B2 RhFe in Pm$\bar{3}$m, neutral missing Rh atom
functional: DFT (r2SCAN)
change in total supercell magnetisation on introducing a vacancy: -1.28 μ_B

AgRhGd$_{2}$ in P4/mmm, neutral missing Rh atom
functional: DFT (r2SCAN)
change in total supercell magnetisation on introducing a vacancy: 0.00 μ_B

NbBa$_{2}$TlO$_{6}$ in Fm$\bar{3}$m, neutral missing O atom
functional: hybrid DFT (HSE06)
change in total supercell magnetisation on introducing a vacancy: 0.00 μ_B

Li3BiZn2O6 in C2/m, neutral O vacancy
functional: r2SCAN+rVV10
change in total supercell magnetisation on introducing a vacancy: 0.00 μ_B